Calculated properties

We ran vdW-DF2 on LaCoGa5 (space group P4/mmm) and found that its density of states within about 0.2 eV of the Fermi energy is 0.493 states/eV per atom.